Calculated properties

Crystal & Symmetry & System & Method & Remark & Result \\
\hline
α-cristobalite SiO$_2$(101) slab with single (Q3) silanols at a coverage of 4.9 nm⁻² & - & C atom (in C4H9O2Sb; bonded to 2 H, O and C) of the adsorbed product of the step O-Sb(OEt)2* + H → O-Sb(OEt)(OCHMe)* + H2 (earlier: Sb(OEt)3 binds at O-H and loses OEt as EtOH), at a coverage of 0.61/nm² & r²SCAN+rVV10 & the product may have lower forms & C-H bond distance 1.10 Å; C-O bond distance 1.44 Å; d(C–C) 1.51 Å; height above the topmost non-hydrogen atom of the adsorbate-free surface 2.2 Å \\
diamond(001)-2×1, otherwise covered with H & - & reaction B(CH3)3(g) → B(CH3)2* + CH3* (dissociative adsorption) at the two atoms of one dimer (bare C and bare C), 1.01 nm² simulation cell & ωB97M-V//r²SCAN+rVV10 with a CCSD(T) cluster correction & r2SCAN+rVV10 missed its lab check on barriers & barrier height referenced to the adsorbed state 0.78 eV; saddle-point energy relative to the separated reactants 0.33 eV; barrier for the reverse reaction 2.79 eV; ΔE‡_overall, largest rise from any state to a subsequent one 0.78 eV \\
Mg-substituted wurtzite GaN, 18.8% on cation sites, with 6.25% of N sites vacant to compensate & - & relaxed lattice parameters and positions (zero stress), one Ga$_{39}$Mg$_9$N$_{45}$ SQS, no configurational averaging & PBEsol & the same calculation in HSE06 missed its lab check & calculated VBM–CBM gap (counting any defect levels) 0.61 eV \\
IrF$_6$(ads) → IrF$_5$(ads) + F(ads) on Si-terminated IrSi(011), axes b < a < c, at an I precoverage of 7.6 nm⁻² & - & periodic surface cell of 1.57 square nanometres & harmonic transition-state theory on RPBE//rev-vdW-DF2 & the layer rearranges into a higher form than its reference, and a lower one may exist; may be too fast, as any rise to the separated fragments isn't counted & 200 °C forward rate constant, log10(k/s⁻¹) 11.4; 300 °C forward rate constant, log10(k/s⁻¹) 11.6; 400 °C forward rate constant, log10(k/s⁻¹) 11.7 \\
t-ZrO$_2$:Al (P42/nmc) with 12.5% Al on the cation sublattice and 3.12% charge-compensating V_O on the O sublattice & - & in-plane lattice fixed to the polar phase's (001) plane at -2% biaxial strain, most stable orientation of this phase, one Zr$_{28}$Al$_4$O$_{62}$ special quasirandom structure & r²SCAN+rVV10 & the tetragonal cell is distorted, and is tetragonal only on average & average Born effective charge of Al 3.23 e; average Born effective charge of Zr 5.29 e; average Born effective charge of O -2.60 e \\
In$_2$S$_3$ bilayer of the α-In$_2$Se$_3$ type, fourfold faces on the outside, going from AbBcA BaCcB to AbBcA CbAaC stacking by sliding & - & at 1 GPa vertical pressure, sites listed from the bottom up, capitals for anions & r²SCAN+rVV10 & not checked against measurements & size of the electrostatic potential jump across an isolated α-In$_2$Se$_3$-type In$_2$S$_3$ layer strained to this lattice 1.64 V; monolayer 2D elastic constant C11 87.1 N/m; monolayer 2D elastic constant C12 32.7 N/m \\
reaction Rh(C2H4)2(acac)* → Rh(C2H4)2* + acac* on Rh(211) precovered with 1.7 acac per nm² & - & 1.78 nm² cell, acac: acetylacetonate & RPBE//rev-vdW-DF2 & a lower path may have been missed; DFT didn't follow the whole path; the reactant is unbound in this method, so this means little & activation energy from the adsorbed reactant 0.41 eV \\
the aqueous cleavage of the Si-Ge bond of SiH2(GeH3)-GeH3 (a cluster model of SiGe) by F⁻ & - & 4 further explicit waters, etchant at 1 mol/L, associative path & PBE0-D3(BJ)/SMD//B3LYP-D4 & this method missed its lab check; ωB97M-V's barriers for Ge and SiGe are far above those from measured etch rates & activation free energy at 25 °C (largest rise from the reactants or any earlier minimum) 84.8 kJ/mol; log10 of the Eyring rate constant per bond (s⁻¹) at 25 °C and 1 M etchant -2.1 \\
the aqueous oxidation of the Ga-P bond of Ga(OH)2(H2O)-PH2 (a cluster model of GaP) by H2O2 & - & 3 further explicit waters, etchant at 1 mol/L, multistep oxidation & LC-ωPBE-D3(BJ)/SMD//B3LYP-D4 & this method missed its lab check; the metal has fewer neighbors than in many solids, so may react far more easily than its film; the metal may hold too few waters; ωB97M-V's barriers on metals are below measured ones & activation free energy at 25 °C (largest rise from the reactants or any earlier minimum) 120.8 kJ/mol; log10 of the Eyring rate constant per bond (s⁻¹) at 25 °C and 1 M etchant -8.4 \\
aqueous cleavage of the Si-N bond of Si(OPO(OH)2)(OH)2-NHSiH3 (a cluster model of nitride in phosphoric acid) by HF with HCl & - & 3 extra explicit H2O, [preassociated etchant] = 1 M, associative mechanism & LC-ωPBE-D3(BJ)/SMD//B3LYP-D4 & this method missed its lab check; ωB97M-V's Si-N barriers are far below those from measured etch rates & activation free energy at 25 °C (largest rise from the reactants or any earlier minimum) 25.1 kJ/mol; per-bond log10 TST rate (rate in s⁻¹) for 1 M preassociated etchant at T = 25 °C 8.4 \\
amorphous In-Ga-Zn-O (In:Ga:Zn = 5:1:6) & - & O atom (bonded to 3 In and 1 Zn; 2.54 Å from the defect) at interstitial H (charge -1; as H on metal; nearest metals Zn at 1.7 Å, Zn at 1.9 Å, In at 2.3 Å, Zn at 2.5 Å and Zn at 3.1 Å) & r²SCAN & not checked against measurements; a learned potential made the glass; usually not the lowest form at this charge; includes a lasting rearrangement of the glass; without the cell's charged background, about 0.2 eV higher per unit of positive charge; with the core hole its sign may differ & O 1s BE shift (initial state only) vs. mean O BE of the defect-free film 0.04 eV; initial-state oxygen 1s core-electron binding energy minus that of the same atom without the defect 0.41 eV \\
LaF$_3$(0001) & - & reaction La* + PEt3(g) → La(PEt3)* at a top La atom (originally bonded to 9 F), in-plane supercell area: 1.33 nm2 & ωB97M-V//r²SCAN+rVV10 & not checked against measurements & reaction energy of the ligand uptake step -1.12 eV \\
cubic CaO & Fm$\bar{3}$m & tensile loading in the [110] direction, uniaxial stress state & r²SCAN & - & volume strain ε$_V$ in tension at ε = 1% 0.6 %; volume strain ε$_V$ in tension at ε = 2.5% 1.4 %; volume strain ε$_V$ in tension at ε = 5% 2.8 %; volume strain ε$_V$ in tension at ε = 7.5% 4.3 %; volume strain ε$_V$ in tension at ε = 10% 5.9 %; volume strain ε$_V$ in tension at ε = 12.5% 7.5 % \\
N diffusion along the Σ5 (210)[001] symmetric tilt grain boundary in fcc Au & - & - & RPBE & the same calculation in r2SCAN missed its lab check; may depend on the cell's width & Q = E$_f$ + E$_m$ along [1$\bar{2}$0] (E$_f$ = 0 if no defect must form) 0.47 eV; activation energy in the easiest direction minus the bulk value -0.19 eV; activation energy in the easiest direction minus the bulk value, plus the segregation energy -0.71 eV \\
iPrOH adsorbed on hydroxylated monoclinic HfO2(-111), with 2.3 terminal OH, 2.3 bridging OH and 2.3 H2O per nm² & - & coverage 0.76 per nm², intact & ωB97M-V//r²SCAN+rVV10 & not checked against measurements & ΔE$_{ads}$ (negative means binding) -1.29 eV \\
cubic Y$_2$O$_3$ & Ia$\bar{3}$ & zinc incorporated on the yttrium sublattice, yttrium site having 6 oxygen neighbours, mean distance 2.28 Å, excess of spin-up over spin-down worth 0 μB at charge -1 and 1 μB at charge -2 & DD-r²SCAN & it has rearranged away from the named sites; one charge is never the lowest (negative U); the host also self-traps holes; such values missed their lab check & vertical optical emission energy, defect to valence band, charge -2 before capture 4.48 eV \\
electron ionization of gaseous La(NCO)$_3$ with neutral loss of La(NCO)$_2$ to leave NCO⁺ and 2 free electrons & - & - & PBE0-D3(BJ)//ωB97X-D3(BJ) & not checked against measurements & thermochemical threshold at 0 K 16.87 eV \\
wurtzite AlN & P6$_3$mc & lithium–scandium defect pair ($\mathrm{Li_{Al}}$–$\mathrm{Sc_{Al}}$), charge 0, spin 1, about Cs symmetry, nucleus: Al with 4 N at 1.87 to 1.88 Å, 1.88 Å from the atom with the most spin, mean of 2 alike & HSE06 & - & ²⁷Al nuclear quadrupole coupling constant (NQCC) 3.22 MHz; η 0.53; spin density integrated over the atom's Voronoi cell -0.004 electrons; PAW-sphere s spin population of the atom -0.003 electrons; spin-up minus spin-down p occupation in the atom's PAW sphere -0.005 electrons; d contribution to the site's PAW-sphere spin magnetisation 0.004 electrons \\
α-Al$_2$O$_3$ & R$\bar{3}$c & tungsten interstitial defect, total magnetization (μB): 0 for q = 0, 1 for q = -1 & r²SCAN & a lower electronic state was found; one charge is never the lowest (negative U); one vibration describes it poorly; from an extrapolated curve; such values missed their lab check & Huang–Rhys factor for lattice relaxation after the charge-state change 0 → -1, evaluated in charge state -1 43 \\
1T-HfS2 & P-3m1 & Ti on Hf's site & r²SCAN+rVV10 with HSE06 band edges & this method missed its lab check on levels & zero-phonon line for hole capture in charge state -1 1.54 eV; Franck–Condon shift for hole capture at charge -1 0.33 eV; ⟨ħω⟩ (h⁺ capture, initial q = -1) 34 meV; HR factor S, lower limit (h⁺ capture, charge state -1) 9.8; classical activation energy for non-radiative capture of a hole by the defect with charge -1 1.11 eV; photoluminescence linewidth at 300 K for recombination of a valence-band hole with the defect in charge state -1 0.33 eV \\
bare monoclinic ZrO2(001) & - & etch step *ZrBr + HBr(g) → *ZrBr-Br + H (on 1 O), where Br is shared with Zr (HBr splitting its H-Br bond; once the site has reacted with 1 HBr), 1.07 nm² cell & HSE06-D3(BJ)//r²SCAN+rVV10 & not checked against measurements; the surface is metastable, as it has a lower form & initial-state adsorption energy E$_{ad}$ (negative for binding) -0.55 eV; ΔE (separated reactants → product) -1.48 eV \\
MoBr4 adsorbed on Si-terminated tetragonal MoSi2(112) precovered with 16.9 Si per nm² & - & 1.24 nm² cell & rev-vdW-DF2 & the surface itself rearranges; the layer rearranges into a lower form than its reference; an adsorbed state may be short-lived; the layer has a lower arrangement that the search missed & net atoms-in-molecules (AIM) charge of the adsorbate -1.04 e; ΔΦ$_{ads}$ 0.47 eV; ω$_{max}$ of the adsorbate (harmonic) 254 cm-1 \\
gas-phase dissociative electron attachment e⁻ + Co(iPr-amd)2 → Co(iPr-amd) + iPr-amd⁻ & - & iPr-amd: N,N'-diisopropylacetamidinato & B2GP-PLYP-D3(BJ)//ωB97X-D3(BJ) & not checked against measurements; spin-contaminated; an electronic state is unsure & thermochemical threshold at 0 K 2.81 eV \\
tetragonal SrTiO$_3$ & - & platinum incorporated on the titanium sublattice, charge -1, spin 1/2, about C1 symmetry, nucleus: Pt with 6 O at 2.00 to 2.17 Å, part of the defect and with the most spin & r²SCAN on HSE06 geometries & some of the distortion may be the host's own & spin density integrated over the atom's Voronoi cell 0.561 electrons \\